Simulation summary

Zr2GaC (P63/mmc), dilute Si solute | DFT-r2SCAN | heat of solution of Si on C's site: 1.10 eV | heat of solution of Si on C's site at saturation: 2.58 eV | change of volume by one atom of Si on C's site: 13.7 Å³